Calculated properties

When an O atom (neighbours Ga at 1.81 Å (which has 4 O), Ga at 1.88 Å (5 O), In at 2.16 Å (5 O); 2.51 Å from the defect) at an O vacancy holding one H (charge -1; as H on metal; the missing O was bonded to 1 In and 2 Ga; nearest metals Ga at 1.3 Å, Ga at 2.0 Å, In at 2.2 Å, Ga at 3.5 Å and Ga at 3.6 Å) in amorphous In-Ga oxide (In:Ga = 1:5) is calculated with r²SCAN (remark: not checked against measurements; a learned potential made the glass; metals trap two of the electrons, and in HSE06 such forms are almost never as stable as charge +1; without the cell's charged background, about 0.2 eV higher per unit of positive charge; with the core hole its sign may differ), the initial-state O 1s binding energy relative to the average for oxygen in the defect-free film is -0.46 eV and the O 1s BE shift (initial state only, same atom, defective minus pristine) is -0.57 eV.
When a Ga atom (with a share of the trapped electrons; neighbours O at 1.85, 1.88 and 1.97 Å; nearest metal Ga at 2.65 Å; 1.42 Å from the defect) at an O vacancy (charge 0; the missing O was bonded to 2 Ga and 1 Zn; nearest metals Ga at 1.4 Å, Ga at 1.5 Å, Zn at 2.1 Å, Zn at 3.1 Å and Ga at 3.1 Å) in amorphous Ga-Zn oxide (Ga:Zn = 2:1) is calculated with LAK ΔSCF on r2SCAN geometries (remark: not checked against measurements; a learned potential made the glass), the Ga 2p core-level binding energy shift relative to the Ga average in the defect-free film is -0.37 eV.
When an In atom (bonded to 5 O at 2.09 to 2.19 Å) in amorphous mixed oxide of indium, gallium and zinc in the atomic proportions 5:1:6 (quenched structure 5, no defects) is calculated with r²SCAN (remark: such values missed their lab check, which had only other elements; a learned potential made the glass), the ¹¹⁵In NQCC (C_Q) is 148 MHz and the asymmetry parameter η of the electric field gradient tensor is 0.45.
When the band of the twist of SiH2 bonded to two O (mixed with the torsion of OH bonded to Si; one mode per cell) at the reacting site after the step O-SiH2(NEt2)* + H2O → O-SiH2(OH)* + HNEt2 (earlier: SiH2(NEt2)2 binds at O-H and loses NEt2 as HNEt2) on amorphous InGaZnO<sub>4</sub> surface with 6.9 OH groups per nm² (1.2 nm² per periodic cell) is calculated with r2SCAN+rVV10 (remark: not checked against measurements; one small patch, and a learned potential made the glass; the product may have lower forms), the infrared intensity per cell for polarization perpendicular to the surface is 1.2 km/mol.
We ran HSE06 on r2SCAN geometries on a Zn atom (bonded to 4 O at 1.92 to 2.08 Å) in amorphous In-Ga-Zn oxide (In:Ga:Zn = 1:1:4) (defect-free, quenched sample 6) (remark: such values missed their lab check; a learned potential made the glass) and found that its ⁶⁷Zn quadrupole coupling C_Q (eQV_zz/h) is 21.4 MHz.
We ran B2GP-PLYP-D3(BJ)//ωB97X-D3(BJ) on the gas-phase dissociative ionization e⁻ + HfEt(NMe2)3 → HfEt(NMe2)2 + NMe2⁺ (rearranged) + 2 e⁻ (remark: not checked against measurements) and found that its 0 K thermochemical threshold energy is 10.06 eV.
We ran r²SCAN on a Zn atom (bonded to 4 O at 1.86 to 2.12 Å) in amorphous oxide of Ga and Zn in the atomic ratio 1:2 (quenched structure 6, no defects) (remark: such values missed their lab check; a learned potential made the glass) and found that its ⁶⁷Zn quadrupole coupling C_Q (eQV_zz/h) is -35.5 MHz and its asymmetry parameter η of the electric field gradient tensor is 0.09.
We ran LDA on PBEsol geometries on F randomly substituted for Ni in orthorhombic Ni<sub>2</sub>Si (Pnma) (6.2 defects per 100 lattice sites, i.e. 9% of the Ni sublattice) (remark: many defects may have changed form on relaxing) and found that its g(E<sub>F</sub>), electronic density of states per atom at the Fermi level is 0.40 states/(eV atom).